Calculations on Ba4Sn2SO7 (C2/m) with PET-MAD-S 1.6 (machine-learned potential) yield a wavenumber of the lowest-lying optical phonon at the Brillouin zone centre (negative if imaginary) of 50.01 cm^-1. Calculations on Be$_2$Cd$_3$S$_5$ (Imm2, no. 44) with GGA-PBEsol yield a wavenumber of the lowest-lying optical phonon at the Brillouin zone centre (negative if imaginary) of 47.49 cm^-1, an average high-frequency dielectric constant of 6.048 and a directionally averaged long-wavelength refractive index of 2.459. With PET-OMat-S (machine-learned potential), we obtain for CoIr$_2$PtSi$_2$ (P3m1, no. 156) a wavenumber of the lowest-lying optical phonon at the Brillouin zone centre (negative if imaginary) of 58.30 cm^-1. Calculations on CoAg2 (I4/mmm) with MACE-MPA-0 (machine-learned potential) yield a wavenumber of the lowest-lying optical phonon at the Brillouin zone centre (negative if imaginary) of 83.43 cm^-1. Calculations on C$_2$FeGaMn$_6$ (Fm$\bar{3}$m, no. 225) with MACE-MPA-0 (machine-learned potential) yield a wavenumber of the lowest-lying optical phonon at the Brillouin zone centre (negative if imaginary) of -50.29 cm^-1. With PET-OMat-S (machine-learned potential), we obtain for B$_2$Ir (Pmmn, no. 59) a wavenumber of the lowest-lying optical phonon at the Brillouin zone centre (negative if imaginary) of 76.75 cm^-1. With PET-MAD-S 1.6 (machine-learned potential), we obtain for Hf5W2 (R-3m) a wavenumber of the lowest-lying optical phonon at the Brillouin zone centre (negative if imaginary) of 27.16 cm^-1. Calculations on CrVTiN3 (P3m1) with SevenNet-0 (machine-learned potential) (remark: not the ground state) yield a wavenumber of the lowest-lying optical phonon at the Brillouin zone centre (negative if imaginary) of -32.12 cm^-1. Calculations on Al$_2$Co$_2$Cu$_3$Nb (P3m1, no. 156) with SevenNet-0 (machine-learned potential) yield a wavenumber of the lowest-lying optical phonon at the Brillouin zone centre (negative if imaginary) of 94.55 cm^-1. Calculations on Nb$_{10}$Pb$_7$ (P$\bar{3}$1m, no. 162) with GGA-PBEsol yield a wavenumber of the lowest-lying optical phonon at the Brillouin zone centre (negative if imaginary) of 44.83 cm^-1. With GGA-PBEsol, we obtain for In$_2$Mg (I4/mmm, no. 139) (+3% uniaxial strain along [110]) a wavenumber of the lowest-lying optical phonon at the Brillouin zone centre (negative if imaginary) of 41.73 cm^-1. With GGA-PBEsol, we obtain for CuIn$_2$Ni$_5$ (R$\bar{3}$m, no. 166) a wavenumber of the lowest-lying optical phonon at the Brillouin zone centre (negative if imaginary) of 68.25 cm^-1. With r²SCAN, we obtain for LaMnP$_2$V (I$\bar{4}$m2, no. 119) (remark: doubtful) a wavenumber of the lowest-lying optical phonon at the Brillouin zone centre (negative if imaginary) of 106.5 cm^-1. With GGA-PBEsol, we obtain for Pt4NiCuGa2 (P4/mmm) a wavenumber of the lowest-lying optical phonon at the Brillouin zone centre (negative if imaginary) of -46.19 cm^-1. Calculations on Ag$_4$Ni$_5$ (I4/m, no. 87) with SevenNet-l3i5 (machine-learned potential) yield a wavenumber of the lowest-lying optical phonon at the Brillouin zone centre (negative if imaginary) of -27.27 cm^-1. Calculations on Na4HClBr2 (P2/m) with PET-OMAD-S (machine-learned potential) yield a wavenumber of the lowest-lying optical phonon at the Brillouin zone centre (negative if imaginary) of 28.78 cm^-1.